cubic SZn, Pt diffusing interstitially, path: the lowest for long-range travel, charge 0 by HSE06 (remark: not checked against measurements) => activation barrier for hopping 1.09 eV, activation volume for migration (positive when the barrier increases with pressure) -4.0 Å3, minimum ∂Em/∂ε_biax over orientations, (001) plane, tensile strain positive 1 meV/%, highest slope of migration energy vs. tensile biaxial strain in the (001) plane among hop orientations 23 meV/%, lowest (signed) strain coefficient of the migration energy among orientations, under uniaxial tension along [110] -44 meV/%, upper limit over orientations of the slope of hopping barrier versus tensile strain, uniaxial loading along [110] 45 meV/%
hydroxylated α-Al2O3(0001), with 15.3 bridging OH per nm², reaction O-H* + AlMe2Cl → O-AlMe2* + HCl (first ligand exchange), 1.37 nm² cell by HSE06-D3(BJ)//r2SCAN+rVV10 (remark: r2SCAN+rVV10 missed its lab check on barriers; a lower path may exist; the saddle may be that of another motion) => E(TS) − E(adsorbed reactants) 1.33 eV, energy of the transition state with respect to the infinitely separated reactants -0.78 eV, reverse energy barrier from the product state before desorption 0.26 eV, overall barrier for reaction and desorption, taken as the largest uphill energy difference from any earlier to any later state 1.67 eV
alpha-quartz O2Si, Ga-on-Si substitution neighboring a S-on-O substitution, charge 0, spin 1/2, about C1 symmetry, nucleus: O with 2 Si at 1.62 Å, 3.08 Å from the atom with the most spin by DD-PBE0 on HSE06 geometries => ¹⁷O hyperfine coupling (Axx + Ayy + Azz)/3 -12.2 MHz, electron–nuclear dipolar coupling constant T for ¹⁷O (A∥ = A_iso + 2T) -3.09 MHz, ¹⁷O quadrupolar coupling constant CQ -5.50 MHz, site spin magnetisation (Voronoi-cell integration) 0.023 electrons
hydroxylated monoclinic HfO2(001), with 7.6 bridging OH per nm², C atom (in C5HF6O2; bonded to H and 2 C) of reacted hexafluoroacetylacetone (enol) (split into C5HF6O2 (on Hf) and H (on O)), coverage 0.95 per nm² by r2SCAN+rVV10 (remark: other products may be lower) => C-H bond distance 1.08 Å, shortest C–C bond length 1.39 Å, upper end of the C–C bond-length range 1.41 Å, height h above the top non-H atom of the adsorbate-free slab 3.3 Å
α-quartz GeO2, Si-on-Ge substitution neighboring an Y-on-Ge substitution, charge -1, C1 symmetry, local vibrational mode: the 6th highest of 7, in a phonon gap by r2SCAN (remark: the structure may be metastable in r2SCAN) => vibration angle of the defect's Si atom with respect to the c-axis 54 deg
amorphous indium gallium zinc oxide with an atomic ratio of In:Ga:Zn = 3:2:1, Zn atom (bonded to 4 O at 1.92 to 2.04 Å), pristine, quenched model 7 by LAK on r2SCAN geometries (remark: such values missed their lab check; a learned potential made the glass) => ⁶⁷Zn C_Q 25.3 MHz
adsorbate-free Si(001)-(2x1), band of the scissor of SiH2 bonded to Cl and Si (one mode per cell) at the reacting site after the step SiH3Cl(g) → SiH2Cl* + H* (at the two atoms of one dimer (bare Si and bare Si)), A_cell = 2.4 nm² by r2SCAN+rVV10 (remark: not checked against measurements; the product may have lower forms) => surface-normal component of the infrared intensity per cell 21 km/mol
a-Si:H with 10 at.% H (H12Si108 model), reaction Si-H + HBr → Si-Br + H2 of one molecule with one Si-H bond, lowest obtained in a survey of bonds of the same type by rev-vdW-DF2 on r2SCAN+rVV10 geometries (remark: the same calculation in r2SCAN+rVV10 missed its lab check on reaction energies; a learned potential made the glass; some cells of the glass have a lower form) => net reaction energy (zero at infinitely separated molecule and glass, byproduct evolved as free gas, exothermic negative) -1.04 eV
4H-SiC (space group P63mc), Ge on Si's site next to a vacancy of C, on the hexagonal site of Si and the quasi-cubic site of C, net spin 1 μB at charge +1 and 0 μB at charge 0 by HSE06 => (1+/0) thermodynamic transition level above the valence band edge 1.72 eV, (1+/0) thermodynamic transition level below the conduction band edge 1.42 eV
SiH2I2(ads) on Mo3Si(110) (Si-term., 3.7 PF3/nm² preadsorbed), lateral cell area: 1.35 nm² by optB88-vdW//rev-vdW-DF2 (remark: the same calculation in rev-vdW-DF2 missed its lab check on clean surfaces; the layer rearranges into a higher form than its reference, and a lower one may exist; an adsorbed state may be short-lived; it may split as it lands) => coverage-induced change in adsorption energy from the clean surface (positive if weaker) 0.78 eV
a shorted capacitor of polar (Pca21) Hf0.5Zr0.5O2 (111) between Ru(0001) electrodes, 6 cation planes thick, ordered alloy, hcp Ru strained to fit the film, abrupt single-domain model, polarization counted from cubic fluorite, with Mg in place of all the outermost cations and 1 O removed for each outermost cation at its top interface by r2SCAN+rVV10 (remark: not checked against measurements; such voltages were far off in lab checks, mostly with the wrong sign) => Vbi at D = 0 (top electron barrier minus bottom) 0.78 V
ordered inverse spinel O4SnZn2 (space group P4122), F-on-O substitution, Wyckoff site 8d, coordinated by 3 Zn and 1 Sn at an average distance of 2.04 Å by r2SCAN with HSE06 band edges + a hydrogenic model with r2SCAN's band mass (remark: the host's gap may be too narrow; this method missed its lab check) => (1+/0) thermodynamic transition level above the valence band edge 3.24 eV, (1+/0) thermodynamic transition level below the conduction band edge 0.03 eV
bare (-111) surface of monoclinic ZrO2, surface O atom (bonded to 2 Zr, and to Ti of the adsorbate; 0.1 Å above the adsorbate-free surface's top heavy atom) beside intact adsorbed TiCl4, θ = 0.75 nm⁻² by r2SCAN ΔSCF on r2SCAN+rVV10 geometries (remark: its lab check passed, but had no case like this) => O 1s core ionization energy (relative to the vacuum level of the surface with no adsorbate, calibrated using one experimental peak) 536.03 eV, O 1s BE shift from the substrate signal 0.88 eV, ΔBE_initial(O 1s) vs. substrate peak 0.85 eV, screening component of the substrate-referenced oxygen 1s binding-energy shift 0.03 eV
amorphous indium gallium zinc oxide with an atomic ratio of In:Ga:Zn = 1:2:1, O atom (neighbours Ga at 1.86 Å (which has 4 O), Zn at 2.08 Å (4 O), In at 2.15 Å (6 O), In at 2.42 Å (6 O); 2.62 Å from the defect) at an O vacancy holding one H (charge +1; as H on metal; the missing O was bonded to 1 In and 2 Ga; nearest metals Ga at 1.8 Å, In at 2.3 Å, Zn at 2.8 Å, Zn at 2.8 Å and Zn at 3.1 Å) by LAK ΔSCF on r2SCAN geometries (remark: not checked against measurements; a learned potential made the glass; without the cell's charged background, about 0.2 eV higher per unit of positive charge) => O 1s chemical shift in binding energy, referenced to the average of all O sites in the defect-free film -0.03 eV
amorphous Ga2O3 (a-Ga2O3), nearest metal to an H on metal at an O vacancy holding one H (charge -1; with two electrons trapped on metals) by r2SCAN (remark: such values missed their lab check; a learned potential made the glass; some sites aren't minima in HSE06; some sites include a lasting rearrangement of the glass) => absolute ⁷¹Ga C_Q (mean of 24 sites where that metal is Ga) 25.1 MHz, smallest absolute ⁷¹Ga NQCC (C_Q) across 24 sites where that atom is Ga 11.3 MHz, ⁷¹Ga nuclear quadrupole coupling constant C_Q (largest absolute value, 24 sites with Ga in that position) 47.2 MHz, site-to-site variation (1σ) in the magnitude of the ⁷¹Ga nuclear quadrupole coupling constant C_Q among 24 gallium sites 9.0 MHz, mean absolute value of the quadrupole coupling C_Q of ⁷¹Ga at the 7 sites bonded to 3 O atoms and 1 H atoms 23.7 MHz, mean absolute value of the quadrupole coupling C_Q of ⁷¹Ga at the 16 sites bonded to 4 O atoms and 1 H atoms 25.4 MHz
amorphous Al2O3 on amorphous InGaZnO4, Ga atom (bonded to 3 O at 1.79 to 1.83 Å and 1 F at 1.91 Å; bonded to the added F; 0.4 Å into the amorphous InGaZnO4 from the interface) at an O vacancy with added F (charge +1; 0.9 Å into the amorphous Al2O3 from the interface) in a stack by HSE06 ΔSCF (remark: atoms' shifts narrowly missed their lab check; one small model of the interface; includes a wider rearrangement of the stack; atoms move off their sites) => Ga 2p chemical shift from the average binding energy in the bulk-like region of the amorphous InGaZnO4 in the absence of the defect 0.38 eV
wurtzite-type AlN containing Hf at 6.25% of cation sites and charge-balancing cation vacancies at 2.08% of cation sites, ε = -2% (biaxial), (0001) film, Al44Hf3N48 SQS supercell, collective wurtzite-to-wurtzite inversion via the layered-hexagonal geometry by HSE06 on r2SCAN+rVV10 geometries (remark: not checked against measurements) => activation barrier for ferroelectric switching 495.6 meV per formula unit
pristine Ru(0001) slab, band of the C-H stretch of CH bonded to two C and Ru (the higher in wavenumber of 2 such; one mode per cell) at the reacting site after the step Cu(acac)2 → Cu(acac)* + acac*, A_cell = 1.0 nm² by r2SCAN+rVV10 (remark: the product may have lower forms) => mean internuclear distance r of the bonds taking part in the stretch 1.085 Å, k∥ (Cartesian, interatomic, along the bond) 31.8 eV/Å²
gallium zinc oxide (amorphous, 5 Ga per 1 Zn), Ga atom (with a share of the trapped electrons; neighbours O at 1.90, 1.91, 2.13 and 2.14 Å; nearest metal Ga at 2.38 Å; 4.44 Å from the defect) at interstitial H (charge -1; as a hydroxyl; nearest metals Ga at 2.3 Å, Ga at 2.4 Å, Ga at 2.6 Å, Ga at 2.7 Å and Zn at 3.1 Å) by HSE06 on r2SCAN geometries (remark: such values missed their lab check; a learned potential made the glass; metals trap two of the electrons) => C_Q(⁷¹Ga) -32.3 MHz, EFG tensor asymmetry 0.34
indium zinc oxide (amorphous, 1 In per 3 Zn), Zn atom (bonded to 4 O; 2.59 Å from the defect) at interstitial H (charge -1; as a hydroxyl; nearest metals In at 2.5 Å, Zn at 2.5 Å, Zn at 2.6 Å, Zn at 2.6 Å and Zn at 2.7 Å) by HSE06 on r2SCAN geometries (remark: such values missed their lab check; a learned potential made the glass; it may ionize in a larger cell; metals trap two of the electrons, and in HSE06 such forms are almost never as stable as charge +1; includes a lasting rearrangement of the glass) => ⁶⁷Zn C_Q 18.9 MHz
first intermediate in the aqueous cleavage of the Si-H bond of SiH2(OH)-H by F⁻, 3 further explicit waters, etchant at 1 mol/L, associative path; at this point: adduct by B3LYP-D4/C-PCM => Si–H distance to the leaving group 1.493 Å, Si–F distance to the incoming group 1.780 Å, entering group–reaction centre–leaving group bond angle 90 deg
bixbyite In2O3, F in an interstitial position, total spin moment of 2 μB in the +1 charge state and 1 μB in the 0 charge state by HSE06 + one-dimensional multiphonon theory (remark: the same atoms are lower as another defect; from an extrapolated curve; other routes probably dominate; such values missed their lab check badly, and real capture can be far faster) => direct multiphonon electron capture cross-section at 300 K, charge state +1 1.2e-19 cm², direct multiphonon electron capture cross-section at 150 K, charge state +1 4.7e-21 cm², direct multiphonon electron capture cross-section at 450 K, charge state +1 1.1e-18 cm², electron capture coefficient Cn at 300 K by direct multiphonon capture, initial charge state +1 3.1e-12 cm³/s, Ea of the electron capture cross section around 300 K, defect initially in charge state +1 0.14 eV
Hf0.5Zr0.5O2:Sr (Pca2₁, 3.12% cation-site substitution, 1.56% of O sites vacant for charge balance), coherent with the (001) plane of the polar phase at -1% biaxial strain, in its own most stable orientation, one SQS supercell (Zr16Hf15SrO63) by r2SCAN+rVV10 => Bader charge of Sr (average) 1.59 e, Bader charge of Hf (average) 2.72 e, Bader charge of Zr (average) 2.68 e, Bader charge of O (average) -1.35 e
the reaction Mo((CH3)3CN)2(N(CH3)2)2* → Mo((CH3)3CN)2(CH3NCH2)(N(CH3)2)* + H* on Mo(110) precovered with 24.0 B per nm², 1.75 nm² cell by RPBE//rev-vdW-DF2 (remark: the search may have missed a lower arrangement of the layer) => activation barrier relative to the adsorbed reactant 0.82 eV, transition-state energy relative to the gas-phase reactant 0.21 eV
pristine InAs(110), Ti atom (in Cl3Ti; bonded to 3 Cl, and to As of the surface) of the adsorbed product of the step TiCl4 → TiCl3* + Cl*, θ = 0.64 nm⁻² by HSE06 ΔSCF on r2SCAN+rVV10 geometries (remark: not checked against measurements; the product may have lower forms; less sure, as electrons probably drifted into a level that the hole pulls down; less sure for a transition metal in a compound) => Ti 2p3/2 binding energy shift relative to Ti bonded to 4 Cl in gas-phase TiCl4 -3.81 eV
zirconium silicate model compound SiF3-OZr(OH)3 undergoing Si–O cleavage by H3PO4 in aqueous medium, extra explicit waters: 3, etchant: 1 M, mechanism: associative by B3LYP-D4/C-PCM (remark: this method missed its lab check; rough, as its top isn't a saddle; the metal has fewer neighbors than in many solids, so may react far more easily than its film; the metal may hold too few waters; forms with a further bridge, which can be much lower, were left out) => ΔG at 25 °C from the lower to the upper of the two points defining the ωB97M-V barrier 64.7 kJ mol⁻¹
dissociation of N,N'-dimethylacetamidinate from Pd(OH)(Me-amd) in the gas phase, Me-amd: N,N'-dimethylacetamidinato by PBE0-D3(BJ)//ωB97X-D3(BJ) (remark: not checked against measurements) => BDE(0 K) 2.71 eV
β-Si3N4 (0001) with surface densities of 6.0 nm⁻² for NH2 and 6.0 nm⁻² for NH, C atom (in a molecule with no bond to the surface; bonded to 3 H and C; one of 4 alike) of intact adsorbed Si(OEt)4, θ = 0.67 nm⁻² by HSE06 ΔSCF on r2SCAN+rVV10 geometries (remark: not checked against measurements) => ΔBE(C 1s) relative to the C bonded to 3 H and C in gaseous tetraethyl orthosilicate -0.68 eV
hexagonal wurtzite CdS (P6₃mc) containing 5.5×10²⁰ I per cm³ on S sites, 2.78% of them, periodic dopant array, charge state q = 0, cell fixed to the undoped r2SCAN+rVV10 lattice, no SOC by TASK on r2SCAN geometries (remark: not checked against measurements) => EV(doped) − EV(undoped) with the host cores aligned -0.014 eV, Bloch character retained by the valence band edge 96 %, I contribution to the valence band maximum 0.7 %, doping-induced conduction band edge shift (aligned at the host cores) -0.057 eV, unfolded spectral weight of the conduction band minimum 99 %, I character at the bottom of the conduction band 0.7 %
short-circuited TiN(111)/Pca2_1-Hf0.5Zr0.5O2(001)/TiN(111) heterostructure with each electrode terminated by its Ti plane, 8 cation planes thick, ordered alloy, rock-salt TiN strained to fit the film, abrupt single-domain model, polarization counted from cubic fluorite, with Ta in place of all the outermost cations and 1/2 O added for each outermost cation at its top interface, at the bottom electrode by PBEsol on r2SCAN+rVV10 geometries (remark: the same calculation in r2SCAN+rVV10 missed its lab check; includes any change in the interface's bonding) => n-type SBH difference between polarization states (away from minus toward the electrode) 0.47 eV
adjacent Co-on-Mo and O-on-S substitution pair in suspended monolayer 2H-MoS2 by dielectric-dependent range-separated hybrid r2SCAN (remark: such values missed their lab check) => (1+/0) thermodynamic transition level above the valence band edge 0.81 eV, (1+/0) thermodynamic transition level below the conduction band edge 1.94 eV, (+1/0) charge transition level relative to the vacuum level -5.85 eV, (0/1-) thermodynamic transition level above the valence band edge 1.70 eV, (0/1-) thermodynamic transition level below the conduction band edge 1.06 eV, (0/-1) charge transition level relative to the vacuum level -4.96 eV
one O atom on suspended 1H-MoS2 monolayer with a closest-spaced top–bottom pair of S vacancies by rev-vdW-DF2 on r2SCAN+rVV10 geometries (remark: r2SCAN+rVV10 missed the one such barrier measured; bonds of the sheet break open; partly strain, at r2SCAN+rVV10's lattice constant) => energy of the membrane-crossing transition state relative to the separated atom and sheet -5.93 eV, energy relative to ½ O2 at the transition state for passing through -2.87 eV, saddle-point energy for passage through the sheet, relative to the pristine-sheet adatom -2.31 eV